Calculations on the (10-10) face of TiCu2 (P63/mmc, #194) (12.5 Å film) with r2SCAN meta-GGA yield a surface energy σ of 1.9 J m-2.
Calculations on the (010) face of MnFe2Co8Ni (Cmm2, #35) (15.7 Å film) with HSE06 hybrid DFT yield a net spin moment of 2.1 μB per atom.